GGA-PBEsol gives the band of the scissor of SiH2 bonded to N and O (one mode per cell) at the reacting site after the step O-SiMe3* + SiH2(NEt2)2 → O-SiH2(NEt2)* + SiMe3(NEt2) (earlier: SiMe3(NMe2) binds at O-H and loses NMe2 as HNMe2) on (101) surface of α-cristobalite SiO2 with 4.9 Q³ silanols/nm² (cell area 1.6 nm²) (remark: not checked against measurements; the product may have lower forms) a surface-normal component of the infrared intensity per cell of 25 km/mol.